Computed values

* FeB-type HfSi (Pnma): DFT-PBEsol density of states within about 0.4 eV of the Fermi level 0.274 states/eV per atom
* Cr₅Fe₇Y (Imm2), +2% biaxial strain in the (001) plane: rSCAN (remark: doubtful) density of states within about 0.4 eV of the Fermi level 0.818 states/eV per atom, spin polarisation near the Fermi level -0.26 %, largest spin moment on one atom 2.611 μB
* Au₅CuSn₆ (P3̄m1), -0.8% biaxial strain in the (0001) plane: DFT-PBEsol density of states within about 0.4 eV of the Fermi level 0.331 states/eV per atom, energy relative to the unstrained cell 1.454 meV/atom, mean in-plane stress, positive in tension -1.332 GPa
* NbPCl (P-6m2): DFT-r2SCAN density of states within about 0.4 eV of the Fermi level 0.606 states/eV per atom